{"compound": "CsTbS2", "space_group": "R-3m", "method": "r2SCAN+rVV10 and r2SCAN", "ν of the strongest IR band [cm^-1]": 172, "intensity of the strongest IR band [km/mol]": 1131, "infrared intensity sum [km/mol]": 1462, "highest polar longitudinal optical phonon frequency [cm^-1]": 292}
{"compound": "CuP2O6", "space_group": "C2/c", "method": "r2SCAN and HSE06", "ν of the strongest IR band [cm^-1]": 1021, "intensity of the strongest IR band [km/mol]": 1266, "infrared intensity sum [km/mol]": 6886, "highest polar longitudinal optical phonon frequency [cm^-1]": 1368}
{"compound": "KAuSe", "space_group": "Cmcm", "method": "r2SCAN+rVV10 and r2SCAN", "ν of the strongest IR band [cm^-1]": 219, "intensity of the strongest IR band [km/mol]": 49.3, "infrared intensity sum [km/mol]": 217, "highest polar longitudinal optical phonon frequency [cm^-1]": 246}
{"compound": "Ba7Pd(BO3)6", "space_group": "R-3", "method": "r²SCAN", "ν of the strongest IR band [cm^-1]": 1115, "intensity of the strongest IR band [km/mol]": 7917, "infrared intensity sum [km/mol]": 25509, "highest polar longitudinal optical phonon frequency [cm^-1]": 1334}
{"compound": "YMgScSe4", "space_group": "Imma", "method": "r2SCAN+rVV10 and r2SCAN", "ν of the strongest IR band [cm^-1]": 168, "intensity of the strongest IR band [km/mol]": 454, "infrared intensity sum [km/mol]": 2912, "highest polar longitudinal optical phonon frequency [cm^-1]": 312}
{"compound": "Hg3Se2Cl2", "space_group": "I213", "method": "r2SCAN+rVV10 and r2SCAN", "ν of the strongest IR band [cm^-1]": 110, "intensity of the strongest IR band [km/mol]": 420, "infrared intensity sum [km/mol]": 931, "highest polar longitudinal optical phonon frequency [cm^-1]": 223}
{"compound": "huntite-type LaFe3(BO3)4", "method": "r2SCAN+U and HSE06", "ν of the strongest IR band [cm^-1]": 1184, "intensity of the strongest IR band [km/mol]": 6023, "infrared intensity sum [km/mol]": 22968, "highest polar longitudinal optical phonon frequency [cm^-1]": 1425}
{"compound": "InS", "space_group": "R-3m", "method": "r2SCAN+rVV10 and r2SCAN", "ν of the strongest IR band [cm^-1]": 255, "intensity of the strongest IR band [km/mol]": 467, "infrared intensity sum [km/mol]": 528, "highest polar longitudinal optical phonon frequency [cm^-1]": 316}
{"compound": "AgCuF6", "space_group": "P312", "method": "r2SCAN and HSE06", "ν of the strongest IR band [cm^-1]": 486, "intensity of the strongest IR band [km/mol]": 1323, "infrared intensity sum [km/mol]": 2701, "highest polar longitudinal optical phonon frequency [cm^-1]": 595}
{"compound": "YOS", "space_group": "Cmce", "method": "r²SCAN", "ν of the strongest IR band [cm^-1]": 353, "intensity of the strongest IR band [km/mol]": 593, "infrared intensity sum [km/mol]": 1955, "highest polar longitudinal optical phonon frequency [cm^-1]": 554}
{"compound": "LaMg3Bi3", "space_group": "R-3", "method": "r2SCAN+rVV10 and r2SCAN", "ν of the strongest IR band [cm^-1]": 203, "intensity of the strongest IR band [km/mol]": 924, "infrared intensity sum [km/mol]": 2073, "highest polar longitudinal optical phonon frequency [cm^-1]": 241}
{"compound": "LiNd2IrO6", "space_group": "P21/c", "method": "r2SCAN and HSE06", "ν of the strongest IR band [cm^-1]": 563, "intensity of the strongest IR band [km/mol]": 798, "infrared intensity sum [km/mol]": 8907, "highest polar longitudinal optical phonon frequency [cm^-1]": 703}
{"compound": "BaMn2As2", "space_group": "I4/mmm", "method": "r2SCAN and PBEsol+U", "ν of the strongest IR band [cm^-1]": 212, "intensity of the strongest IR band [km/mol]": 562, "infrared intensity sum [km/mol]": 967, "highest polar longitudinal optical phonon frequency [cm^-1]": 244}
{"compound": "BiSbS3", "space_group": "Pnma", "method": "r2SCAN+rVV10 and r2SCAN", "ν of the strongest IR band [cm^-1]": 100, "intensity of the strongest IR band [km/mol]": 1497, "infrared intensity sum [km/mol]": 4012, "highest polar longitudinal optical phonon frequency [cm^-1]": 332}
{"compound": "MgHgZn2S4", "space_group": "I-42m", "method": "r²SCAN", "ν of the strongest IR band [cm^-1]": 258, "intensity of the strongest IR band [km/mol]": 937, "infrared intensity sum [km/mol]": 2562, "highest polar longitudinal optical phonon frequency [cm^-1]": 400}
{"compound": "Ruddlesden-Popper K3Ni2F7", "method": "r2SCAN+U and HSE06", "ν of the strongest IR band [cm^-1]": 448, "intensity of the strongest IR band [km/mol]": 734, "infrared intensity sum [km/mol]": 2235, "highest polar longitudinal optical phonon frequency [cm^-1]": 516}
{"compound": "Ba2Mg2As2O", "space_group": "C2/m", "method": "r²SCAN", "ν of the strongest IR band [cm^-1]": 569, "intensity of the strongest IR band [km/mol]": 877, "infrared intensity sum [km/mol]": 3400, "highest polar longitudinal optical phonon frequency [cm^-1]": 603}
{"compound": "Sr2ZnAs2", "space_group": "Cmc21", "method": "r2SCAN+rVV10 and r2SCAN", "ν of the strongest IR band [cm^-1]": 169, "intensity of the strongest IR band [km/mol]": 288, "infrared intensity sum [km/mol]": 1262, "highest polar longitudinal optical phonon frequency [cm^-1]": 223}
{"compound": "HfTi2S6", "space_group": "P-31m", "method": "r2SCAN+rVV10 and r2SCAN", "ν of the strongest IR band [cm^-1]": 121, "intensity of the strongest IR band [km/mol]": 7376, "infrared intensity sum [km/mol]": 10816, "highest polar longitudinal optical phonon frequency [cm^-1]": 377}
{"compound": "Li6VCl8 Suzuki phase", "method": "r2SCAN+U and HSE06", "ν of the strongest IR band [cm^-1]": 187, "intensity of the strongest IR band [km/mol]": 2592, "infrared intensity sum [km/mol]": 4480, "highest polar longitudinal optical phonon frequency [cm^-1]": 372}
{"compound": "MgGa2Se4", "space_group": "R-3m", "method": "r2SCAN+rVV10 and r2SCAN", "ν of the strongest IR band [cm^-1]": 194, "intensity of the strongest IR band [km/mol]": 662, "infrared intensity sum [km/mol]": 1631, "highest polar longitudinal optical phonon frequency [cm^-1]": 338}
{"compound": "In5S5Br", "space_group": "Pmn21", "method": "r²SCAN", "ν of the strongest IR band [cm^-1]": 219, "intensity of the strongest IR band [km/mol]": 904, "infrared intensity sum [km/mol]": 4415, "highest polar longitudinal optical phonon frequency [cm^-1]": 332}
{"compound": "MnSnGeO6", "space_group": "P42nm", "method": "r2SCAN+U and HSE06", "ν of the strongest IR band [cm^-1]": 486, "intensity of the strongest IR band [km/mol]": 2939, "infrared intensity sum [km/mol]": 9299, "highest polar longitudinal optical phonon frequency [cm^-1]": 795}
{"compound": "CeHf3O8", "space_group": "P1", "method": "r²SCAN", "ν of the strongest IR band [cm^-1]": 338, "intensity of the strongest IR band [km/mol]": 2115, "infrared intensity sum [km/mol]": 13472, "highest polar longitudinal optical phonon frequency [cm^-1]": 751}
{"compound": "KLaP4O12", "space_group": "P21", "method": "r²SCAN", "ν of the strongest IR band [cm^-1]": 895, "intensity of the strongest IR band [km/mol]": 1470, "infrared intensity sum [km/mol]": 13608, "highest polar longitudinal optical phonon frequency [cm^-1]": 1323}
{"compound": "LiNbO3-type LiTaO3", "method": "r²SCAN", "ν of the strongest IR band [cm^-1]": 586, "intensity of the strongest IR band [km/mol]": 1842, "infrared intensity sum [km/mol]": 7180, "highest polar longitudinal optical phonon frequency [cm^-1]": 851}
{"compound": "Ag2MgSnTe4", "space_group": "I-42m", "method": "r2SCAN+rVV10 and r2SCAN", "ν of the strongest IR band [cm^-1]": 229, "intensity of the strongest IR band [km/mol]": 509, "infrared intensity sum [km/mol]": 1076, "highest polar longitudinal optical phonon frequency [cm^-1]": 260}
{"compound": "MgHgSi2P4", "space_group": "I-4", "method": "r²SCAN", "ν of the strongest IR band [cm^-1]": 479, "intensity of the strongest IR band [km/mol]": 1534, "infrared intensity sum [km/mol]": 3617, "highest polar longitudinal optical phonon frequency [cm^-1]": 507}
{"compound": "CaSn2Te3", "space_group": "Immm", "method": "r2SCAN+rVV10 and r2SCAN", "ν of the strongest IR band [cm^-1]": 23, "intensity of the strongest IR band [km/mol]": 1454, "infrared intensity sum [km/mol]": 3801, "highest polar longitudinal optical phonon frequency [cm^-1]": 189}
{"compound": "Cu2FeGeSe4", "space_group": "I-42m", "method": "r2SCAN and PBEsol+U", "ν of the strongest IR band [cm^-1]": 246, "intensity of the strongest IR band [km/mol]": 288, "infrared intensity sum [km/mol]": 716}
{"compound": "MgHgO2", "space_group": "R-3m", "method": "r²SCAN", "ν of the strongest IR band [cm^-1]": 611, "intensity of the strongest IR band [km/mol]": 951, "infrared intensity sum [km/mol]": 2069, "highest polar longitudinal optical phonon frequency [cm^-1]": 744}
{"compound": "chalcopyrite-type LiPN2", "method": "r²SCAN", "ν of the strongest IR band [cm^-1]": 1012, "intensity of the strongest IR band [km/mol]": 1470, "infrared intensity sum [km/mol]": 4746, "highest polar longitudinal optical phonon frequency [cm^-1]": 1181}